{"compound": "Al3Ni2", "space_group": "P-3m1", "system": "Ge_Ni", "method": "r2SCAN meta-GGA", "QTAIM atomic charge q(Ge) [e]": -1.82, "magnetic moment on the Ge atom [μ_B]": 0, "trace of the relaxation volume tensor [Å3]": 8.4, "d_min(Ge-Al) [Å]": 2.54, "d_min(Ge-Ni) [Å]": 2.63}
{"compound": "bare Ge(100), with buckled dimers (p(2×2))", "system": "surface Ge atom (bonded to 3 Ge, and to O of the adsorbate; 0.7 Å below the adsorbate-free surface's top heavy atom) beside intact adsorbed AlMe2(OiPr), coverage 0.78 per nm²", "method": "r2SCAN on r2SCAN+rVV10 geometries", "atoms-in-molecules (AIM) charge on Ge in the ground state [e]": 0.40, "Bader atomic charge q(Ge) in the core-hole final state, hole charge counted [e]": 0.21}